B4 V3 Zr1 [Pmm2] by DFT (PBEsol) (remark: without LO-TO splitting) -> top zone-centre optical mode 863 1/cm
Co1 Sn2 [I4/mcm] by DFT-LDA (remark: without LO-TO splitting) -> top zone-centre optical mode 228 1/cm
rock-salt ZrN [Fm-3m] by DFT (PBEsol) (remark: without LO-TO splitting) -> top zone-centre optical mode 501 1/cm
La2CoRh2Ni [C2/m] by r2SCAN meta-GGA (remark: without LO-TO splitting) -> top zone-centre optical mode 233 1/cm
Nb1 Rh1 [P2/m], P = 9 GPa by PET-OMat-S (machine-learned potential) (remark: without LO-TO splitting) -> top zone-centre optical mode 229 1/cm
MgHgS2 [R-3m] by HSE06 hybrid DFT (remark: without LO-TO splitting) -> top zone-centre optical mode 393 1/cm
Al5 N2 P2 Sb1 [R3m], uniaxial ε_[11-20] = +2.25%, ε_⊥ = 0 by r2SCAN meta-GGA (remark: without LO-TO splitting) -> top zone-centre optical mode 724 1/cm
Ag1 K1 Te1 [P4/nmm] by HSE06 hybrid DFT (remark: without LO-TO splitting) -> top zone-centre optical mode 124 1/cm
La2 Se1 Sn1 [R-3m] by PET-OMat-S (machine-learned potential) (remark: without LO-TO splitting) -> top zone-centre optical mode 141 1/cm
Sc2PdRh [P4/mmm] by HSE06 hybrid DFT (remark: without LO-TO splitting) -> top zone-centre optical mode 291 1/cm
Cu1 Ga2 Zr1 [P4/mmm], P = 1.5 GPa by HISS (remark: without LO-TO splitting) -> top zone-centre optical mode 262 1/cm
In1 Ti2 W1 [P4/mmm], uniaxial ε_[110] = +3%, ε_⊥ = 0 by r2SCAN meta-GGA (remark: without LO-TO splitting) -> top zone-centre optical mode 287 1/cm
Mg1 Mo1 O4 [C2/c] by HISS (remark: without LO-TO splitting) -> top zone-centre optical mode 961 1/cm
YSc2InN4 [Cmmm], -0.5% biaxial strain in the (001) plane by r2SCAN meta-GGA (remark: without LO-TO splitting) -> top zone-centre optical mode 639 1/cm
Al2 Co3 Ge1 [Cmmm] by DFT (PBEsol) (remark: without LO-TO splitting) -> top zone-centre optical mode 378 1/cm
Al1 Zr2 [I4/mcm], uniaxial ε_[100] = +4.5%, ε_⊥ = 0 by MACE-MPA-0 (machine-learned potential) (remark: without LO-TO splitting) -> top zone-centre optical mode 228 1/cm